First-principles data

According to mBEEF, the (100) face of CaZn2GaAl in Imm2 (12.2 Å film) (remark: doubtful: it includes the strain energy of another functional's geometry) has a surface energy σ of 1.09 J m⁻².
According to HISS, the (11-20) surface of NaO in P63/mmc (3.7 Å film) has a VBM depth below vacuum of 3.92 eV.